{"compound": "3C-silicon carbide", "space_group": "F-43m", "system": "Cr_Si center, uncharged, 2 unpaired e⁻", "method": "r²SCAN", "diagonal element of the isotropic on-site force-constant matrix of Cr [eV/Å²]": 21.8}
{"compound": "beta-silicon nitride", "space_group": "P63/m", "system": "Cr_Si center, uncharged, 2 unpaired e⁻", "method": "GGA-PBEsol", "on-site force constant of Cr along the softest direction [eV/Å²]": 23.6, "on-site IFC of Cr (intermediate axis) [eV/Å²]": 30.5, "largest eigenvalue of the on-site force-constant matrix of Cr [eV/Å²]": 33.2}
{"compound": "zinc-blende BP", "space_group": "F-43m", "system": "Cr on B's site, neutral, 3 unpaired electrons", "method": "HSE", "remark": "rough, as its electronic state depends on the k-points; rough, as an atom is too loosely held to be harmonic", "on-site force constant of Cr along the softest direction [eV/Å²]": 15.6, "on-site IFC of Cr (intermediate axis) [eV/Å²]": 15.6, "largest eigenvalue of the on-site force-constant matrix of Cr [eV/Å²]": 23.6}
{"compound": "cubic indium oxide", "system": "Cr_In center, C2-symmetric In site, charge +1, 2 unpaired electrons", "method": "r²SCAN", "on-site force constant of Cr along the softest direction [eV/Å²]": 17.1, "on-site IFC of Cr (intermediate axis) [eV/Å²]": 20.5, "largest eigenvalue of the on-site force-constant matrix of Cr [eV/Å²]": 23.2}
{"compound": "diamond cubic Si", "space_group": "Fd-3m", "system": "Cr on Si's site, neutral, 2 unpaired electrons", "method": "r²SCAN", "diagonal element of the isotropic on-site force-constant matrix of Cr [eV/Å²]": 10.9}
{"compound": "cubic gallium arsenide", "system": "Cr_Ga center, q = -1, 4 unpaired spins", "method": "HSE", "remark": "rough, as its electronic state depends on the k-points", "on-site force constant of Cr along the softest direction [eV/Å²]": 7.5, "on-site IFC of Cr (intermediate axis) [eV/Å²]": 9.5, "largest eigenvalue of the on-site force-constant matrix of Cr [eV/Å²]": 9.6}
{"compound": "wurtzite GaN", "space_group": "P63mc", "system": "Cr on Ga's site, charge +1, 2 unpaired electrons", "method": "GGA-PBEsol", "remark": "from a small supercell, whose images affect the defect strongly", "on-site force constant of Cr along the softest direction [eV/Å²]": 21.3, "on-site IFC of Cr (intermediate axis) [eV/Å²]": 23.1, "largest eigenvalue of the on-site force-constant matrix of Cr [eV/Å²]": 23.1}
{"compound": "rhombohedral ZnInGaO4 (indium gallium zinc oxide)", "space_group": "R3m", "system": "Cr_Zn center, ordered model, q = +2, spin moment 2 μB", "method": "r²SCAN", "on-site force constant of Cr along the softest direction [eV/Å²]": 20.1, "on-site IFC of Cr (intermediate axis) [eV/Å²]": 34.3, "largest eigenvalue of the on-site force-constant matrix of Cr [eV/Å²]": 34.3}